A Ga atom (neighbours O at 1.84, 1.87, 1.88 and 1.90 Å; nearest metal Zn at 3.21 Å; 4.65 Å from the defect) at an O vacancy (charge +1; the missing O was bonded to 1 In, 1 Ga and 1 Zn; nearest metals Ga at 1.9 Å, In at 2.1 Å, Zn at 2.7 Å, Zn at 2.8 Å and Zn at 3.4 Å) in amorphous InGaZnO4 of low density (5.53 g/cm³) was studied in HSE06 on r2SCAN geometries (remark: not checked against measurements; a learned potential made the glass; it may ionize in a larger cell; this method's Ga and In couplings were 30 to 70% too small in two measured radicals; the isotropic part lacks core polarization; this form is never the stable one in HSE06), where its ⁶⁹Ga Fermi-contact hyperfine constant equals 72.3 MHz, its principal hyperfine parameter A_ii(⁶⁹Ga), smallest by absolute value equals 70.2 MHz, its principal ⁶⁹Ga hyperfine coupling constant of intermediate magnitude equals 70.4 MHz and its largest-magnitude principal component of the gallium-69 hyperfine interaction equals 76.4 MHz.
A Ga atom (neighbours O at 1.87, 1.89, 1.89 and 1.96 Å; H at 1.74 Å; nearest metal Ga at 2.87 Å; 1.74 Å from the defect) at an O vacancy holding one H (charge 0; as H on metal; the missing O was bonded to 3 Ga; nearest metals Ga at 1.6 Å, Ga at 1.8 Å, Ga at 2.3 Å, Ga at 3.4 Å and Ga at 3.5 Å) in amorphous Ga-Zn-O with Ga:Zn = 5:1 was studied in HSE06 on r2SCAN geometries (remark: not checked against measurements; a learned potential made the glass; this method's Ga and In couplings were 30 to 70% too small in two measured radicals; the isotropic part lacks core polarization; this form is never the stable one in HSE06), where its ⁶⁹Ga Fermi-contact hyperfine constant equals 199 MHz, its principal hyperfine parameter A_ii(⁶⁹Ga), smallest by absolute value equals 188 MHz, its principal ⁶⁹Ga hyperfine coupling constant of intermediate magnitude equals 189 MHz and its largest-magnitude principal component of the gallium-69 hyperfine interaction equals 220 MHz.
Within DFT (r2SCAN), a Ga atom (neighbours O at 1.81, 1.84, 1.85 and 1.87 Å; nearest metal Ga at 2.76 Å; 4.87 Å from the defect) at an O vacancy (charge +1; the missing O was bonded to 2 Ga; nearest metals Ga at 1.9 Å, Ga at 2.9 Å, Ga at 3.1 Å, Ga at 3.4 Å and Ga at 3.5 Å) in amorphous form of Ga2O3 (remark: not checked against measurements; a learned potential made the glass; this method's Ga and In couplings were 30 to 70% too small in two measured radicals; the isotropic part lacks core polarization; this form is never the stable one in HSE06) is found to have a ⁶⁹Ga Fermi-contact hyperfine constant of 21.6 MHz, a principal hyperfine parameter A_ii(⁶⁹Ga), smallest by absolute value of 20.1 MHz, a principal ⁶⁹Ga hyperfine coupling constant of intermediate magnitude of 20.9 MHz and a largest-magnitude principal component of the gallium-69 hyperfine interaction of 23.8 MHz.
A Ga atom (neighbours O at 1.80, 1.83 and 1.89 Å; nearest metal Ga at 3.17 Å; 1.89 Å from the defect) with the most spin in its sphere at an O vacancy (charge +1; the missing O was bonded to 2 Ga and 1 Zn; nearest metals Ga at 1.9 Å, Zn at 2.0 Å, Ga at 2.2 Å, Ga at 3.7 Å and Zn at 3.9 Å) in amorphous mixed oxide of indium, gallium and zinc in the atomic proportions 1:3:2 was studied in DFT (r2SCAN) (remark: not checked against measurements; a learned potential made the glass; this method's Ga and In couplings were 30 to 70% too small in two measured radicals; the isotropic part lacks core polarization; this form is never the stable one in HSE06), where its ⁶⁹Ga Fermi-contact hyperfine constant equals 858 MHz, its principal hyperfine parameter A_ii(⁶⁹Ga), smallest by absolute value equals 807 MHz, its principal ⁶⁹Ga hyperfine coupling constant of intermediate magnitude equals 808 MHz and its largest-magnitude principal component of the gallium-69 hyperfine interaction equals 957 MHz.